DFT results

According to DFT-LDA, BaSrTiSeS3 in No. 4 (remark: doubtful: it includes the strain energy of another functional's geometry) has an energy of mixing from BaSrTiS4 and BaSrTiSe4 in the P21/m structure of 12.96 meV/atom.